Computed values

According to LAK on r²SCAN geometries, a Ga atom (bonded to 4 O; 3.29 Å from the defect) at interstitial H (charge -1; as a hydroxyl; nearest metals Zn at 2.6 Å, In at 2.7 Å, In at 2.7 Å, Ga at 3.0 Å and Ga at 3.3 Å) in amorphous InGaZnO4 of low density (5.24 g/cm³) (remark: such values missed their lab check; a learned potential made the glass; metals trap two of the electrons, and in HSE06 such forms are almost never as stable as charge +1; includes a lasting rearrangement of the glass) has a quadrupole coupling C_Q of ⁷¹Ga of -14.8 MHz.